{"compound": "Mo replacing Si at the CoSi2(111)/graphene-bilayer coincidence interface (Si-terminated CoSi2)", "system": "one solute atom per 1.10 nm², matched at 3:7 surface cells, rotated by 10.9°, graphene strained by 0.1% and 0.1%", "method": "r2SCAN+rVV10", "remark": "not checked against measurements; an idealized interface, with no sites tried inside the graphene", "free-surface segregation energy from a substitutional site in bulk CoSi2 (negative if bound), solute on the CoSi2 fracture surface [eV]": -0.24}
{"compound": "Cu substituting for Co at the coincidence interface of Si-terminated CoSi2(111) with Ru(0001)", "system": "one solute atom per 0.86 nm², matched at 7:13 surface cells, rotated by 5.2°, Ru strained by 2% and 2%", "method": "r2SCAN", "remark": "not checked against measurements; an idealized interface, with no sites tried inside the Ru; the conductor would break within itself first", "E_seg^FS from substitutional bulk CoSi2 to the Ru fracture surface (negative = favorable) [eV]": 0.94}